dimolybdenum trioxide (P6<sub>3</sub>22)
functional: r²SCAN+U
bulk modulus: 182 GPa

β-sodium aluminum dioxide
functional: r²SCAN
net moment: 0.00 μB per atom